Calculated properties

InGa$_3$Al$_4$N$_2$P$_6$ in #8 was studied in DFT (PBEsol), where its In$_2$Al$_2$NP$_3$–Ga$_2$Al$_2$NP$_3$ mixing energy (P3m1 endmembers as reference) equals 41.26 meV per atom.